Computed values

Task: estimate the r²SCAN+U result for Bi12MnO20 [C2].
Answer: electron mass (along a) 6.6 m_e, electron mass (along b) 14 m_e and electron mass (normal to the ab plane) 34 m_e

Task: estimate the r²SCAN+U+rVV10 result for Cs3LiCr2Br9 (cesium lithium chromium bromide) [P-3m1].
Answer: electron mass (in the ab plane) 0.48 m_e and electron mass (along c) 0.66 m_e

Task: estimate the r²SCAN+rVV10 result for Cs2HgI4 [P21/m].
Answer: electron mass (along b) 0.34 m_e, electron mass (at 15° from c) 0.62 m_e and electron mass (at 15° from the normal to the bc plane) 1.4 m_e

Task: estimate the r²SCAN+U result for CuMnO3 [P-1].
Answer: electron mass (at 20° from [101]) 0.57 m_e, electron mass (at 11° from [10−1]) 1.3 m_e and electron mass (at 20° from b) 4.7 m_e

Q: What does r²SCAN+U+rVV10 give for KTl2VCl6 (potassium thallium vanadium chloride) [R-3]?
A: The electron mass (in the ab plane) is 9.9 m_e and the electron mass (along c) is 3.9 m_e.

Task: estimate the r²SCAN result for KBaVO4 [Pnma].
Answer: electron mass (along a) 12 m_e, electron mass (along c) 13 m_e and electron mass (along b) 25 m_e

Q: What does r²SCAN+rVV10 give for RbAuNpSe3 (rubidium gold neptunium selenide) [Cmcm]?
A: The electron mass (along a) is 2.3 m_e and the electron mass (along c) is 5.2 m_e.

Q: What does r²SCAN+rVV10 give for AgIrTe2 [R-3m]?
A: The electron mass (in the ab plane) is 0.27 m_e and the electron mass (along c) is 0.23 m_e.

Task: estimate the r²SCAN result for intermetallic YVPt2Sn2 [Pmn2_1].
Answer: electron mass (along a) 0.93 m_e, electron mass (along c) 0.99 m_e and electron mass (along b) 13 m_e

Q: What does r²SCAN give for Tutton salt Tl2Cu(SeO4)2·6H2O?
A: The electron mass (along a) is 41 m_e.

Q: What does r²SCAN give for AcCuZnP2 [P3m1]?
A: The electron mass (in the ab plane) is 0.42 m_e and the electron mass (along c) is 0.27 m_e.

Task: estimate the r²SCAN result for KAgAlF6 [C2].
Answer: electron mass (along b) 8.6 m_e and electron mass (at 8° from the normal to the bc plane) 16 m_e

Q: What does r²SCAN+rVV10 give for BiRhBr6 (bismuth rhodium bromide) [C2]?
A: The electron mass (at 8° from [101]) is 0.75 m_e, the electron mass (along b) is 2.6 m_e and the electron mass (at 6° from [10−1]) is 5.0 m_e.

Q: What does r²SCAN+rVV10 give for LiBaHoTe3 (lithium barium holmium telluride) [Cmcm]?
A: The electron mass (along a) is 0.26 m_e, the electron mass (along b) is 0.55 m_e and the electron mass (along c) is 0.74 m_e.

Task: estimate the r²SCAN result for CrCeN2H [P4/mmm].
Answer: electron mass (in the ab plane) 9.2 m_e and electron mass (along c) 0.28 m_e

Q: What does r²SCAN give for PbLi2SiSeS3 [Cm]?
A: The electron mass (at 20° from the normal to the ab plane) is 0.32 m_e, the electron mass (along b) is 0.48 m_e and the electron mass (at 20° from a) is 1.1 m_e.

Task: estimate the r²SCAN+rVV10 result for RbCuZrSe3 (rubidium copper zirconium selenide) [P2_1/m].
Answer: electron mass (along b) 0.30 m_e, electron mass (at 4° from the normal to the bc plane) 1.7 m_e and electron mass (at 4° from c) 5.5 m_e

Task: estimate the r²SCAN result for AlHoTeO6 [P-31c].
Answer: electron mass (in the ab plane) 0.53 m_e and electron mass (along c) 0.72 m_e

Task: estimate the r²SCAN+rVV10 result for Rb2Nd2ZrSe6 (rubidium neodymium zirconium selenide) [C2/m].
Answer: electron mass (along b) 0.41 m_e, electron mass (at 12° from the normal to the bc plane) 0.86 m_e and electron mass (at 12° from c) 1.8 m_e

Q: What does r²SCAN+U+rVV10 give for KCo2PdCl8 (potassium cobalt palladium chloride) [P-1]?
A: The electron mass (at 9° from [110]) is 5.3 m_e and the electron mass (at 8° from [1−10]) is 9.9 m_e.

Task: estimate the r²SCAN+rVV10 result for EuN3O9 [P2_1/c].
Answer: electron mass (along c) 5.6 m_e and electron mass (along b) 49 m_e

Task: estimate the r²SCAN+rVV10 result for Ba4InTe5 (barium indium telluride) [I4].
Answer: electron mass (in the ab plane) 11 m_e and electron mass (along c) 0.52 m_e

Q: What does r²SCAN+rVV10 give for Zn3Te2O6Cl2 [C2/m]?
A: The electron mass (along b) is 0.55 m_e, the electron mass (normal to the ab plane) is 0.87 m_e and the electron mass (along a) is 1.4 m_e.

Task: estimate the r²SCAN+rVV10 result for K3Ho2YSe6 (potassium holmium yttrium selenide) [C2/m].
Answer: electron mass (along a) 0.46 m_e, electron mass (along b) 0.46 m_e and electron mass (normal to the ab plane) 0.72 m_e

Task: estimate the r²SCAN+rVV10 result for La6RuBr10 [P-1].
Answer: electron mass (at 12° from b) 4.0 m_e, electron mass (at 2° from a) 6.3 m_e and electron mass (at 6° from the normal to the ab plane) 16 m_e

Q: What does r²SCAN+rVV10 give for C10H10F6N2PPd [P-1]?
A: The electron mass (at 2° from b) is 7.0 m_e.

Q: What does r²SCAN give for Ba10YBi9O30 [P-1]?
A: The electron mass (at 16° from a) is 0.33 m_e, the electron mass (at 14° from b) is 1.4 m_e and the electron mass (at 13° from the normal to the ab plane) is 3.5 m_e.

Task: estimate the r²SCAN+rVV10 result for Bi2Pb2Se2S3 [P-3m1].
Answer: electron mass (in the ab plane) 0.17 m_e and electron mass (along c) 0.61 m_e

Q: What does r²SCAN give for BaAgMgF7 (barium silver magnesium fluoride) [P2_1/c]?
A: The electron mass (along a) is 22 m_e.

Task: estimate the r²SCAN+U+rVV10 result for VCs2Cl5F [I4mm].
Answer: electron mass (in the ab plane) 18 m_e and electron mass (along c) 9.4 m_e

Task: estimate the r²SCAN result for NaPuF5 (sodium plutonium fluoride) [P-1].
Answer: electron mass (along a) 8.2 m_e

Task: estimate the r²SCAN+rVV10 result for CsKOsBr6 [C2].
Answer: electron mass (normal to the ab plane) 48 m_e